Formula  System  Functional  Remark  Result
gaseous AuMe(C2H4)  name: (ethylene)(methyl)gold  binary-encounter-Bethe (BEB) theory on Hartree-Fock orbitals with an ωB97M-V threshold  not checked against measurements; Hartree-Fock's electronic state may differ from DFT's  total electron-impact ionization cross section at the peak 14.1 Å²; electron kinetic energy at the ionisation cross-section peak (E_peak) 76 eV
gaseous Zr(OtBu)4  name: tetrakis(tert-butoxo)zirconium  binary-encounter-Bethe (BEB) theory on Hartree-Fock orbitals with an ωB97M-V threshold  not checked against measurements; Hartree-Fock's electronic state may differ from DFT's  total electron-impact ionization cross section at the peak 51.5 Å²; electron kinetic energy at the ionisation cross-section peak (E_peak) 80 eV
gaseous AsH2Cl  name: chloroarsine  binary-encounter-Bethe (BEB) theory on Hartree-Fock orbitals with an ωB97M-V threshold  not checked against measurements  total electron-impact ionization cross section at the peak 7.82 Å²; electron kinetic energy at the ionisation cross-section peak (E_peak) 64 eV
gaseous C6F12O  name: perfluoro(2-methyl-3-pentanone)  binary-encounter-Bethe (BEB) theory on Hartree-Fock orbitals with an ωB97M-V threshold  -  total electron-impact ionization cross section at the peak 19.2 Å²
gaseous SiF3I  name: trifluoroiodosilane  binary-encounter-Bethe (BEB) theory on Hartree-Fock orbitals with an ωB97M-V threshold  not checked against measurements  total electron-impact ionization cross section at the peak 9.19 Å²; electron kinetic energy at the ionisation cross-section peak (E_peak) 82 eV
gaseous Ti(allyl)Cl3  name: (allyl)trichlorotitanium  binary-encounter-Bethe (BEB) theory on Hartree-Fock orbitals with an ωB97M-V threshold  not checked against measurements; Hartree-Fock's electronic state may differ from DFT's  total electron-impact ionization cross section at the peak 18.9 Å²; electron kinetic energy at the ionisation cross-section peak (E_peak) 74 eV
gaseous Si(NMe2)2(OiPr)  name: bis(dimethylamido)(isopropoxo)silicon  binary-encounter-Bethe (BEB) theory on Hartree-Fock orbitals with an ωB97M-V threshold  not checked against measurements  total electron-impact ionization cross section at the peak 27.5 Å²; electron kinetic energy at the ionisation cross-section peak (E_peak) 77 eV
gaseous InH2(NiPr2)  name: (diisopropylamido)dihydridoindium  binary-encounter-Bethe (BEB) theory on Hartree-Fock orbitals with an ωB97M-V threshold  not checked against measurements  total electron-impact ionization cross section at the peak 23.0 Å²; electron kinetic energy at the ionisation cross-section peak (E_peak) 76 eV
gaseous BCl2(dmae)  name: dichloro(2-dimethylaminoethoxy)borane  binary-encounter-Bethe (BEB) theory on Hartree-Fock orbitals with an ωB97M-V threshold  not checked against measurements  total electron-impact ionization cross section at the peak 20.9 Å²; electron kinetic energy at the ionisation cross-section peak (E_peak) 78 eV
gaseous RuCl2Br2  name: dibromodichlororuthenium  binary-encounter-Bethe (BEB) theory on Hartree-Fock orbitals with an ωB97M-V threshold  not checked against measurements; Hartree-Fock's electronic state may differ from DFT's  total electron-impact ionization cross section at the peak 17.3 Å²; electron kinetic energy at the ionisation cross-section peak (E_peak) 72 eV
gaseous ZrCl2(OEt)  name: dichloro(ethoxo)zirconium  binary-encounter-Bethe (BEB) theory on Hartree-Fock orbitals with an ωB97M-V threshold  not checked against measurements; Hartree-Fock's electronic state may differ from DFT's  total electron-impact ionization cross section at the peak 16.8 Å²; electron kinetic energy at the ionisation cross-section peak (E_peak) 76 eV
gaseous GaH2(NHMe)  name: dihydrido(methylamido)gallium  binary-encounter-Bethe (BEB) theory on Hartree-Fock orbitals with an ωB97M-V threshold  not checked against measurements  total electron-impact ionization cross section at the peak 9.00 Å²; electron kinetic energy at the ionisation cross-section peak (E_peak) 74 eV